Calculated properties

r2SCAN meta-GGA run on CaTiSeO6 (space group P-31c) finished: band gap pressure coefficient = 16.2 meV/GPa, computed bandgap volume deformation potential αV = -1.75 eV, computed logarithmic volume derivative of the minimum direct bandgap = -1.56 eV, K = 108 GPa
r2SCAN meta-GGA run on YPt2GaGe (space group P4/nmm) finished: bulk resistivity times mean free path along the axis where the product is largest = 86.6 ×10⁻¹⁶ Ω m²
HSE06 hybrid DFT run on KNa2TlCl4 (space group P2/m) finished: computed direct band gap = 4.83 eV, computed band gap in the presence of spin-orbit coupling = 4.26 eV, computed direct band gap with SOC = 4.59 eV
r2SCAN+rVV10 run on YScBr3 (space group C2/m) finished: hole DOS effective mass = 13 m0, Nv at room temperature = 1.2e+21 cm^-3, splitting of the top two valence bands = 0.19 eV